Task: estimate the ωB97M-V//ωB97X-D3(BJ) result for loss of a neutral Cr atom from gaseous CrBr⁺ to give Br⁺ (remark: not checked against measurements; includes a large, rough spin-orbit shift).
Answer: 0 K dissociation energy 6.83 eV